Computed values

DFT (PBEsol) predicts that Tc2N (space group P63/mmc) has a volume per atom of 11.0 Å3/atom.